Simulation summary

Formula	System	Functional	Mean distance from B to 4 N neighbours (for the defect's B) [Å]
w-aluminium nitride	Hf–B complex (HfAl–BAl), charge +1, C1 symmetry	PBEsol at r²SCAN's lattice	1.657